First-principles data

We ran r2SCAN meta-GGA on the (210) face of Al8 Cs1 La1 Mg8 N16 Sr2 (I4/m) and found that its surface energy per unit area is 1.31 J/m2.

When the (132) surface of MnNiRh2Ga2 (Immm) is calculated with r2SCAN meta-GGA, the surface energy per unit area is 1.64 J/m2.

When Co2Ni2Pt (I4/mmm) is calculated with r2SCAN meta-GGA, the modulus of rigidity is 103 GPa and the elastic modulus is 269 GPa.

We ran RPBE on the (110) face of Au3 Ca4 Ni1 (Cm) and found that its CO adsorption energy using the revised PBE functional of Hammer, Hansen and Nørskov is -1.48 eV.

When Ga1 Pt6 U1 (Cmmm) is calculated with r2SCAN meta-GGA, the E<sub>f</sub> is -0.64 eV atom⁻¹.

When K4Na2(O2)3 (Pbca) is calculated with HSE06+D3, the computed minimum direct energy gap is 4.51 eV and the theoretical density is 2.57 g/cm^3.

When NH4GeCl3 (Pna21) (carriers: holes) is calculated with HSE06 hybrid DFT, the HSE06 hole effective mass along the lightest direction is 0.51 mₑ, the largest principal hole effective mass (HSE06) is 0.82 mₑ, the assured hole density-of-states effective mass (HSE06) is 0.67 mₑ, the hole Fermi surface complexity factor (HSE06) is 1.0, the assured valence-band Fermi surface complexity factor N<sub>v</sub>*K* from HSE06 is 1.0 and the smallest HSE06 direct gap between the top two valence bands near the band edge is 0.63 eV.

When Ba2 Ni1 O6 Pt1 (P31m) is calculated with r2SCAN+U, the bulk elastic modulus is 82 GPa.

We ran HSE06 with spin-orbit coupling where it matters, averaged at 300 K, over all directions on Cu3Ga3Si5P8S4 (I-4) (carriers: holes) and found that its ⟨m<sub>h</sub>*⟩ (HSE06) is 0.66 mₑ.

When Ba5 La3 Sb6 (P1) is calculated with r2SCAN+rVV10, the E<sub>f</sub> is -1.36 eV atom⁻¹.

When Al1 B4 C6 N2 (Amm2) is calculated with r2SCAN meta-GGA, the E<sub>f</sub> is -0.30 eV atom⁻¹.

When the (0001) face of Hg2 N2 Zr3 (R-3m) is calculated with r2SCAN meta-GGA (remark: on (0001), next to Hg), the H<sub>2</sub>O dissociated-state energy with the fragments next to each other (r2SCAN meta-GGA) is 0.58 eV.